First-principles data

According to PBE0, hcp Tb (remark: 4f moments left out) has a spin moment of Tb of 0.39 μB. In experiments on Tb (P63/mmc), the ordered moment is 9.5 μB (hcp, for Tb, neutron diffraction).